Within DFT-r2SCAN, a Zn atom (bonded to 5 O; 3.26 Å from the defect) at an O vacancy holding one H (charge +1; as H on metal; the missing O was bonded to 1 In, 1 Ga and 2 Zn; nearest metals Ga at 2.0 Å, Zn at 2.2 Å, Zn at 2.4 Å, In at 3.0 Å and Ga at 3.1 Å) in amorphous InGaZnO4 (remark: not checked against measurements; a learned potential made the glass; without the cell's charged background, about 0.2 eV higher per unit of positive charge; with the core hole its sign may differ) is found to have a ΔE_B(Zn 1s, initial state) with respect to the pristine-film Zn average of -0.69 eV and a Zn 1s BE shift (initial state only, same atom, defective minus pristine) of -0.24 eV.
Within DFT-r2SCAN, LiSrGe₂ [Pnma, No. 62] (c > a > b) is found to have a unit-cell parameter a of 7.162 Å, a unit cell dimension b of 4.466 Å and a c-axis lattice parameter of 11.577 Å.
A surface O atom (bonded to 2 Ga, and to Mo of the adsorbate; 0.1 Å above the adsorbate-free surface's top heavy atom) beside the adsorbed product of the step MoO2Cl2 → MoO2Cl* + Cl* on clean (010) surface of β-Ga₂O₃ (surface concentration Γ = 0.73 nm⁻²) was studied in HSE06 ΔSCF on r²SCAN+rVV10 geometries (remark: its lab check passed, but had no case like this; the surface is metastable, as it has a lower form; the product may have lower forms), where its O 1s core-electron binding energy (CEBE) from the adsorbate-free substrate's vacuum level on a scale anchored to one measured line equals 537.42 eV and its O 1s binding energy shift relative to the substrate peak equals 1.13 eV.
Within PBE0-D3(BJ)//ωB97X-D3(BJ), the reaction ZnCl₂(AsH₃)(g) + e⁻ → ZnCl(AsH₃)⁺(g) + Cl(g) + 2e⁻ (remark: not checked against measurements) is found to have a reaction threshold energy from thermochemistry at 0 K of 10.73 eV.